Computed values

Calculations on the reaction [C8H17O3P]H* + MoCl5 → [C8H17O3P]MoCl4* + HCl at a full inhibitor layer of octylphosphonic acid (bound by OctPO3H2 + OH* → PC8H18O3* + H2O; 4.1 per nm²) on a-SiO2 (4.1 OH/nm²) (1.45 nm² cell, gas at 10 Pa) with transition-state theory on optB88-vdW//r²SCAN+rVV10 (remark: not checked against measurements; a higher saddle may lie on the way; no saddle was found; one patch of a glass that a learned potential made; the products lie above the transition state; the slab has a lower form; with estimated vibrations) yield a log10 of the net rate per site in s⁻¹ at 250 °C, ignoring competing reactions of -8.0, a log10 of the net rate per site in s⁻¹ at 400 °C, ignoring competing reactions of -6.2 and a log10 of the net rate per site in s⁻¹ at 550 °C, ignoring competing reactions of -5.1.
Calculations on the reaction C8H17S* + H2O → OctSH + OH* at a full inhibitor layer of 1-octanethiol (bound by OctSH → C8H17S* + ½ H2; 5.7 per nm²) on Ru (0001), bare (1.57 nm² cell, gas at 10 Pa) with transition-state theory on optB88-vdW//r²SCAN+rVV10 (remark: r2SCAN+rVV10 missed its lab check on layers' densities and losses; the loss may only thin the layer) yield a log10 of the net rate per site in s⁻¹ at 150 °C, ignoring competing reactions of -25.3, a log10 of the net rate per site in s⁻¹ at 250 °C, ignoring competing reactions of -18.8, a log10 of the net rate per site in s⁻¹ at 350 °C, ignoring competing reactions of -14.4 and a log10 of the net rate per site in s⁻¹ at 450 °C, ignoring competing reactions of -11.2.
With transition-state theory on r²SCAN+rVV10, we obtain for the reaction O-[C3H9Si]* + ZrCp(NMe2)3 → O-Zr(C5H5)(NMe2)2* + [C3H9Si]NMe2 (ZrCp(NMe2)3 = (cyclopentadienyl)tris(dimethylamido)zirconium) at a full inhibitor layer of (dimethylamino)trimethylsilane (bound by SiMe3(NMe2) + H* → SiC3H9* + C2H7N; 2.5 per nm²), less one molecule per cell, on a-HfO2 (6.7 OH/nm²) (1.19 nm² cell, gas at 10 Pa) (remark: not checked against measurements; from a constrained structure, not a true saddle; one patch of a glass that a learned potential made; with estimated vibrations) a log10 of the net rate per site in s⁻¹ at 150 °C, ignoring competing reactions of -13.8, a log10 of the net rate per site in s⁻¹ at 250 °C, ignoring competing reactions of -12.3 and a log10 of the net rate per site in s⁻¹ at 350 °C, ignoring competing reactions of -11.3.
With transition-state theory on optB88-vdW//r²SCAN+rVV10, we obtain for the reaction C3H7O* → C3H7* + O* at a full inhibitor layer of isopropanol (bound by iPrOH → C3H7O* + ½ H2; 4.0 per nm²) on W (110), bare (1.48 nm² cell) (remark: r2SCAN+rVV10 missed its lab check on layers' densities and losses; a higher saddle may lie on the way; an unconfirmed saddle; an upper limit; its electronic state is in doubt; the loss may only thin the layer; the product can fall back, so it assumes a further step that takes 1 s; the products may lie far above their lowest places; with estimated vibrations) a log10 of the net rate per site in s⁻¹ at 150 °C, ignoring competing reactions of 5.4, a log10 of the net rate per site in s⁻¹ at 250 °C, ignoring competing reactions of 5.8, a log10 of the net rate per site in s⁻¹ at 350 °C, ignoring competing reactions of 4.9 and a log10 of the net rate per site in s⁻¹ at 450 °C, ignoring competing reactions of 4.2.